Simulation summary

The recoil ejection of O from the surface of initially bare TiN(100), then modified (added O: 8.4 per nm²) (kick along the outward normal to the O atom, which has 2 O-Ti bonds to the surface and is outermost, 0.71 nm² cell at 0 K) was studied in r2SCAN meta-GGA, where its mean length of its O-Ti bonds to the surface (before the kick) equals 1.84 Å, its Bader charge of the kicked O (before the kick) equals -1.08 e and its mean Bader charge of the Ti bonded to it (before the kick) equals 2.12 e.